Calculated properties

With DFT-r2SCAN, we obtain for the (10-11)[1-210] symmetric tilt grain boundary in AlB2-type TiB2 a radius of the largest interstitial hole, to the nearest nucleus of 1.80 Å.

Calculations on Mo in place of one Si atom 4.5 Å below the Si-terminated IrSi(011) surface (axes b < a < c) with BEEF-vdW on rescaled rev-vdW-DF2 geometries (remark: the same calculation in rev-vdW-DF2 missed its lab check on pure metals; a whole plane shifted sideways, so it may depend on the slab's size) yield a substitution energy (Mo taken from solid Mo, Si returned to solid Si) of 2.26 eV.

With ωB97M-V//ωB97X-D3(BJ), we obtain for the electron-induced dipolar dissociation of gaseous IrO2Cl into Cl⁻ and IrO2⁺ (remark: not checked against measurements) a thermochemical threshold energy at 0 K of 10.38 eV.

With PBEsol ΔSCF on r2SCAN+rVV10 geometries, we obtain for a surface O atom (bonded to 2 Al, and to Zn of the adsorbate; accepting an H bond from O; 0.1 Å below the adsorbate-free surface's top heavy atom) beside the adsorbed product of the step O-H* + ZnEt2 → O-ZnEt* + C2H6 on hydroxyl-terminated α-Al2O3(0001) at a bridging OH coverage of 15.3 nm⁻² (adsorbed at an areal density of 0.73/nm²) (remark: its lab check passed, but had no case like this; the product may have lower forms) a core-level O 1s binding energy (from the vacuum level of the adsorbate-free surface, calibrated to one measured line) of 533.63 eV and a core-level O 1s binding-energy shift (relative to the substrate's own line) of -0.71 eV.

With PBEsol on HSE06 geometries, we obtain for a pair made of a C atom occupying a N lattice site and a Ge atom occupying a Si lattice site in β-trisilicon tetranitride [P6_3/m] (charge 0, spin 1/2, on the N site with 3 Si at a mean 1.73 Å, about Cs symmetry, nucleus: Si with 3 N at 1.73 Å and 1 C at 1.80 Å, 1.8 Å from the atom with the most spin, mean of 2 alike) a net spin on the atom (in its Voronoi cell) of 0.020 electrons.

With r2SCAN-D4//ωB97X-D3(BJ), we obtain for the gas-phase dissociative electron attachment e⁻ + InF3(PMe3) → InF2(PMe3)⁻ + F (remark: not checked against measurements) a thermochemical threshold energy at 0 K of 2.57 eV.

With RPBE + transition-state theory with r2SCAN vibrations, we obtain for Al vacancy in RuAl [Pm-3m] (remark: the same calculation in r2SCAN missed its lab check on diffusion in compounds; its lowest form is Ru vacancy plus Ru on Al's site; uses lower magnetic states in which it wasn't relaxed) a log10 of the defect's own diffusion coefficient in cm²/s at 300 °C of -23.9.

With DFT-r2SCAN, we obtain for an O atom (bonded to 2 In, 1 Ga and 1 Zn at 1.89 to 2.32 Å) in a-InGaZnO (In:Ga:Zn = 4:2:3) (sample 3, generated by quenching, no defect introduced) (remark: such values missed their lab check; a learned potential made the glass; the sign means little, as η is near 1) a quadrupole coupling C_Q of ¹⁷O of -2.23 MHz and a field-gradient asymmetry η of 0.91.

Calculations on Ruddlesden-Popper Sr3Zr2O7 ((001) film at +2% biaxial strain, space group Cmc21, the ideal Ruddlesden-Popper cell's axes a ≤ b, single domain at 0 K and fixed strain) with DFT-PBEsol (remark: not checked against measurements; the cell is polar, so this may be a frozen ferroelectric's response) yield a lowest principal static permittivity of 18.0, a middle principal static permittivity of 34.2 and a highest principal static permittivity of 53.1.

With ωB97M-V//ωB97X-D3(BJ), we obtain for gaseous GaCl2(NEtMe) (name: dichloro(ethylmethylamido)gallium) a change in the cation's energy on relaxing from the neutral's geometry of -0.42 eV.

Calculations on the reaction O(g) → O(surface) on H-passivated Si0.5Ge0.5(100)-2×1 (1 H/dimer atom) at an added O coverage of 3.3 atoms nm⁻² (1.23 nm² surface cell) with r2SCAN+rVV10 (remark: this method missed its lab check on metals; a rebuilt layer, which a real surface needn't reach; one random arrangement of the alloy) yield a mean reaction energy (from zero up to this coverage) of -6.69 eV.

Calculations on rutile-phase TiO2 (film orientation (001), coherent with RuO2 substrate, space group P42/mnm, ideal rutile basis with a ≤ b) with DFT-PBEsol (remark: the same calculation in r2SCAN+rVV10 missed its lab check; r2SCAN+rVV10 missed a lab check of how strain shifts anatase's soft mode; undoped rutile TiO2 comes out much too soft) yield a soft-mode frequency along a of 128 cm-1, a soft-mode frequency along b of 128 cm-1, a soft-mode frequency along c of 113 cm-1, a soft-mode share of the ionic permittivity along a of 0.96, a soft-mode share of the ionic permittivity along b of 0.96 and a soft-mode share of the ionic permittivity along c of 1.

Calculations on the gas-phase oxidative addition Rh(acac)(cod) + HCl → RhH(acac)(cod)Cl (acac: acetylacetonate, cod: 1,5-cyclooctadiene) with ωB97M-V//ωB97X-D3(BJ) (remark: this method missed its lab check on transition metals' reaction enthalpies; a species has a lower, rearranged form) yield a reaction enthalpy at 298 K of 1.0 kJ/mol, a Gibbs energy of reaction at 100 °C and 1 bar of 56.8 kJ/mol, a Gibbs energy of reaction at 200 °C and 1 bar of 72.0 kJ/mol, a Gibbs energy of reaction at 300 °C and 1 bar of 87.1 kJ/mol and a Gibbs energy of reaction at 400 °C and 1 bar of 102.1 kJ/mol.

Calculations on a Ga atom (bonded to 4 O; 2.85 Å from the defect) at an O vacancy holding one H (charge +1; as H on metal; the missing O was bonded to 1 In and 2 Zn; nearest metals Zn at 2.0 Å, In at 2.1 Å, Zn at 2.3 Å, Ga at 2.8 Å and Ga at 3.0 Å) in amorphous form of InGaZnO4 with HSE06 on r2SCAN geometries (remark: such values missed their lab check; a learned potential made the glass) yield a quadrupole coupling C_Q of ⁷¹Ga of 16.8 MHz.

Calculations on gaseous AsMe2(NEt2) with PBE0-D3(BJ) yield a shortest As-C distance (centre to ligand) of 1.957 Å, a longest As-C distance (centre to ligand) of 1.970 Å, a As-N distance (centre to ligand) of 1.855 Å, an intrinsic atomic orbital charge on the central As of 0.68 e and a Bader charge on the central As of 1.11 e.

With rev-vdW-DF2, we obtain for Hf_W–H_ad complex in free-standing monolayer 2H-WS2 (remark: the same atoms are lower as another defect; not checked against measurements) a binding energy (positive if they attract) (between neutral defects) of 1.48 eV.

With r2SCAN+rVV10, we obtain for SiCl4 adsorbed on hydroxylated wurtzite ZnO(0001) with 5.6 bridging OH per nm² (associative (non-dissociative) adsorption at 0.92 nm⁻²) (remark: not checked against measurements; the slab has an unscreened polarization field; at best metastable, as a reacted form is lower in r2SCAN+rVV10; a bond of the surface opens) an adsorption energy (negative if bound) of -1.85 eV.

With r2SCAN+rVV10 with PBEsol's Born charges and ε∞, we obtain for Be-substituted rocksalt MgO (1 Be_Mg per 16-f.u. cell) (stress-free R3m reference state, axes apc ≤ bpc ≤ cpc, monodomain at 0 K, fixed-strain boundary conditions) (remark: this method missed its lab check; r2SCAN+rVV10 misses the rise in permittivity seen in real (Be,Mg)O films) a mean static permittivity of 9.80, a static permittivity along a of 9.80, a static permittivity along b of 9.80 and a static permittivity along c of 9.80.

With harmonic transition-state theory on optB88-vdW//rev-vdW-DF2, we obtain for F transfer from adsorbed SiH3F to the Mo/Si-terminated tetragonal MoSi2(110) surface to give SiH3* and F* (remark: the same calculation in rev-vdW-DF2 missed its lab check on barriers; it probably has a faster way to split) a log10 of the forward rate constant in s⁻¹ (200 °C) of 6.2, a log10 of the forward rate constant in s⁻¹ (300 °C) of 7.4, a log10 of the forward rate constant in s⁻¹ (400 °C) of 8.2, a log10 of the backward rate constant in s⁻¹ (300 °C, per site at unit coverages) of 10.0 and a log10 of the reaction probability per collision from the gas (300 °C) of 0.0.

With ωB97M-V//ωB97X-D3(BJ), we obtain for gaseous SiHClBrI (name: bromochloroiodosilane) (remark: not checked against measurements) an adiabatic electron affinity of 1.08 eV and an anion vertical detachment energy of 2.66 eV.

Calculations on gaseous Hacnac (name: 4-methylamino-3-penten-2-one) with r2SCAN-D4//ωB97X-D3(BJ) (remark: not checked against measurements; more diffuse functions might bind the anion more; the ion is at best metastable) yield an anion vertical detachment energy of 0.17 eV.

Calculations on NF3 adsorbed on a free sheet of graphene (coverage 0.77 per nm², intact) with r2SCAN+rVV10 yield a deformation energy of the surface of 0.00 eV, a deformation energy of the adsorbate of 0.00 eV, an interaction energy of the deformed adsorbate and surface of -0.21 eV, a nonlocal dispersion term of the adsorption energy of -0.14 eV, a zero-point energy change on adsorption of 0.01 eV and a highest harmonic wavenumber of the adsorbate of 1041 cm-1.

Calculations on the K + Nb system (two neutral atoms in free space) (lowest-energy electronic solution found, vs. two non-interacting atoms) with scalar-relativistic CCSD(T) (remark: not checked against measurements) yield an interaction energy (0.8 Å apart) of 318.6 eV, an interaction energy (0.9 Å apart) of 200.2 eV, an interaction energy (1 Å apart) of 129.7 eV, an interaction energy (1.1 Å apart) of 86.73 eV, an interaction energy (1.2 Å apart) of 58.21 eV and an interaction energy (1.3 Å apart) of 39.48 eV.

With transition-state theory on optB88-vdW//r2SCAN+rVV10, we obtain for the reaction O-[C4H12NSi]* + RuCp2 → O-Ru(C5H5)* + [C4H12NSi]C5H5 (RuCp2 = bis(cyclopentadienyl)ruthenium) at a full inhibitor layer of bis(dimethylamino)dimethylsilane (bound by SiMe2(NMe2)2 + H* → SiC4H12N* + C2H7N; 2.1 per nm²), less one molecule per cell, on amorphous SiO2 with 4.1 OH per nm² (1.45 nm² cell, gas at 10 Pa) (remark: not checked against measurements; a higher saddle may lie on the way; from a constrained structure, not a true saddle; one patch of a glass that a learned potential made; the reference layer relaxed to a lower form; the slab has a lower form; with estimated vibrations) a log10 of the net rate per site in s⁻¹, ignoring competing reactions (150 °C) of -34.4, a log10 of the net rate per site in s⁻¹, ignoring competing reactions (250 °C) of -27.1 and a log10 of the net rate per site in s⁻¹, ignoring competing reactions (350 °C) of -22.8.

With DFT-PBEsol, we obtain for (Nd, F) co-doped rutile TiO2 with 1 Nd replacing Ti and 1 F replacing O in 8 formula units (lowest-energy configuration found, relaxed to zero stress, space group P1, ideal rutile axes with a ≤ b, single domain at 0 K and constant strain) (remark: the same calculation in r2SCAN+rVV10 missed its lab check; the rutile cell is partly reconstructed; the cell is polar, so this may be a frozen ferroelectric's response; undoped rutile TiO2 comes out much too soft) a mean static permittivity of 38.3, a static permittivity along a of 33.6, a static permittivity along b of 33.8 and a static permittivity along c of 47.4.

With DFT-HSE06, we obtain for wurtzite-type GaN doped with magnesium on 8.33% of the cation sites and oxygen on 8.33% of the anion sites (stress-free, Ga44Mg4N44O4 SQS supercell, one configuration, monodomain) (remark: the same calculation in r2SCAN+rVV10 missed its lab check) a piezoelectric constant d33 of 3.2 pm/V, a piezoelectric constant d31 of -1.6 pm/V, a piezoelectric constant d15 of -3.3 pm/V and a piezoelectric constant d33,f of a clamped film (along c) of 2.32 pm/V.

Calculations on an O-site vacancy in rutile tin(IV) oxide (most stable geometry for each charge state) with DD-r2SCAN (remark: not checked against measurements) yield a relaxation volume (charge +1, Fermi level at the valence band top) of 0.8 Å³ and a relaxation volume (charge +1, Fermi level at the conduction band bottom) of 9.4 Å³.

With DD-PBE0 on HSE06 geometries, we obtain for a H interstitial defect in aluminium nitride (AlN) (0 charge state, S = 1/2, near-C3v symmetry) (remark: this charge is never the stable one) a net spin on all the Al atoms of 0.07 electrons, a net spin on all the H atoms of 0.54 electrons and a net spin on all the N atoms of 0.39 electrons.

Calculations on 3C-SiC (space group F-43m) doped with 3.0×10²¹ cm⁻³ N occupying 6.25% of the Si sites (neutral dopants in a periodic supercell, lattice constants fixed at the undoped r2SCAN values, 3m site symmetry, without SOC) with LAK on r2SCAN geometries (remark: not checked against measurements) yield a shift of the conduction band edge on doping (aligned at the host's cores) of 0.243 eV, a spectral weight kept by the conduction band edge of 83 %, a share of the conduction band edge on N of 2.8 % and a spin splitting of the conduction band edge (minority minus majority) of -0.045 eV.

With r2SCAN+rVV10, we obtain for the etch step (*Si)(*SiH)2SiF + F2(g) → (*SiH)2SiF2 + *SiF (F2 breaking the Si-Si back bond) on Si(110), with one H on each top Si atom (1.25 nm² cell) a change in the cell's outward dipole (after the step, with any gaseous product gone, from the surface before the step) of -0.21 e Å.

With ωB97M-V without VV10//ωB97X-D3(BJ), we obtain for gaseous SiH(OEt)3 (name: triethoxysilane) (remark: not checked against measurements) a mean static electronic polarizability of 16.5 Å³.

Calculations on the second intermediate in the aqueous cleavage of the Si-Ge bond of Si(GeH3)3-GeH3 (a cluster model of SiGe) by OH⁻ (3 further explicit waters, etchant at 1 mol/L, associative path; at this point: with the bond broken and a new group on the center) with B3LYP-D4/C-PCM yield a Si-Ge distance (bond to the leaving group) of 4.066 Å, a Si-O distance (new bond) of 1.683 Å and an angle between the new bond and the bond to the leaving group of 50 degrees.